DFT results

| crystal | symmetry | system | theory | net spin magnetic moment per cell [μB] | largest atomic spin magnetic moment [μB] |
|---|---|---|---|---|---|
| rhombohedral K3InCl6 | R-3 | Cu_i (q = 0) center, 30 atoms per supercell | r2SCAN meta-GGA | 1 | 0.236 |
| triclinic ZnAl2SeTe3 | P1 | Se_Al (q = 0) center (site 1 of 2), 35 atoms per supercell | r2SCAN meta-GGA | 1 | 0.229 |